Ga₃Al₂As₂Sb₃ (space group I4̄m2, #119) | PBEsol (remark: doubtful: the gap is so narrow that the bands may be inverted) | hole mass (harmonic mean over directions): 0.072 m_e
FePt8 (space group I4/mmm) | PBEsol+DMFT (remark: doubtful: differences from other cells or methods may come from unequal k-meshes, smearings or other settings) | largest lasting moment of a d shell in the paramagnet: 2.993 μB | largest instantaneous moment of a d shell: 3.121 μB
In₄Ga₃AlSb₈ (space group P4̄m2, #115) | PBEsol | volume: 32 Å³/atom
SnGe₃Se₃Te (space group Pm, #6), biaxially strained by +1.2% in the (001) plane | r2SCAN | mean electron effective mass: 0.26 m_e
Nb₈Rh (space group I4/mmm, #139) | BEEF-vdW | volume: 18 Å³/atom
CsOsF6 (space group R-3m), +1% uniaxial strain along [1-100] | PBEsol | net magnetic moment: 0.4 μB/atom
ZrMo₂Se₈ (space group P3̄m1, #164) | rVV10 | volume: 29 Å³/atom
BaCuPSe₄ (space group I4̄, #82) | SevenNet-l3i5 (machine-learned potential) | formation energy: -0.7 eV/atom
SrBiO₃ (space group P2₁/c, #14), biaxially strained by +3% in the (010) plane | M06-HF | theoretical band gap: 6.5 eV
Mn₂SnAl (space group P4/mmm, #123) | optB86b-vdW | theoretical band gap: 0.0 eV
HgB2C8N8 (space group P-3m1), at 1.5 GPa | rev-vdW-DF2 (remark: doubtful) | hole mass (harmonic mean over directions): 3.935 m_e
Zr₄MoCo (space group I422, #97) | MS2 | density of states within about 0.2 eV of the Fermi level: 1.261 states/eV per atom
La₂NiP (space group Pnma, #62) | SevenNet-0 (machine-learned potential) | lowest optical phonon at the zone centre (negative if imaginary): 42.85 cm⁻¹
A-type cerium(III) oxide, biaxially strained by -4.5% in the (112̄0) plane | PBEsol | spin polarisation near the Fermi level: 92.12 % | largest spin moment on one atom: 0.886 μB | energy relative to the unstrained cell: 38.06 meV/atom | mean in-plane stress, positive in tension: -9.244 GPa
InGa4P2As3 (space group Imm2), -3% uniaxial strain along [010] | PET-OMat-S (machine-learned potential) | volume: 23 Å³/atom
TaMo (space group Fd3̄m, #227), using the WMo cell parameters | r2SCAN | mean distance to the nearest neighbour: 2.736 Å | mean distance from the Ta site to its 8 nearest neighbours: 2.736 Å
Fe₂MnPd (space group Fm3̄m, #225), under an applied pressure of 15 GPa | PBEsol | mean Fermi velocity: 1.775 10⁵ m/s | largest spin moment on one atom: 2.464 μB
AuAgPd₆In₄ (space group P3m1, #156) | MS2 | density of states within about 0.4 eV of the Fermi level: 0.349 states/eV per atom
Ta₅Nb (space group P3̄m1, #164) | MACE-MPA-0 (machine-learned potential) | formation energy: 0.0 eV/atom
TiTaCu5Pt (space group Pmm2), -3.6% biaxial strain in the (001) plane | PET-MAD-S 1.6 (machine-learned potential) | energy relative to the unstrained cell: 30.90 meV/atom | mean in-plane stress, positive in tension: -10.39 GPa
NaScAg₂Cl₆ (space group R3, #146), under an applied pressure of 1.5 GPa | PBEsol (remark: doubtful) | mean electron effective mass: 2.54 m_e
TiSSe (space group I2₁2₁2₁, #24), uniaxially strained by +1% along [010] | PET-MAD-S 1.6+D3(BJ) (machine-learned potential) | volume: 26 Å³/atom
In7P2As3Sb2 (space group R3m), +0.5% uniaxial strain along [0001] | PET-OMat-S (machine-learned potential) | energy relative to the unstrained cell: 0.169 meV/atom | uniaxial stress, positive in tension: 0.367 GPa
C₆H₆N₂OSe₂ (space group P2₁, #4) | r²SCAN+D3(BJ) (remark: doubtful) | hole mass (harmonic mean over directions): 2.499 m_e
Sc2TiInO6 (space group R3), at 6 GPa | PBEsol | volume: 11 Å³/atom
Ga5Au2SnSb (space group Imm2) | r2SCAN | formation energy: 0.0 eV/atom
U₂IrC₂ (space group I4/mmm, #139) | PBEsol | net magnetic moment: 0.3 μB/atom
ordered Zr₀.₂₅Ti₁.₇₅N (space group Amm2, #38), uniaxially strained by +1.6% along [100] | PBEsol | volume: 13 Å³/atom
Cs₆H₂ClF₃ (space group Cm, #8) | PBEsol | mean electron effective mass: 0.51 m_e
Zr6RuSi2 (space group P-62m) | HSE06 (remark: without LO-TO splitting) | highest zone-center phonon frequency: 314 cm-1
Sr₂MnNbO₆ (space group Fm3̄m, #225) | LDA (remark: doubtful: it includes the strain energy of another functional's geometry) | formation energy: -3.1 eV/atom
L12 TaCo₃ (space group Pm3̄m, #221), uniaxially strained by -1.5% along [111] | EAM (force field) | energy relative to the unstrained cell: 2.574 meV/atom | uniaxial stress, positive in tension: -4.435 GPa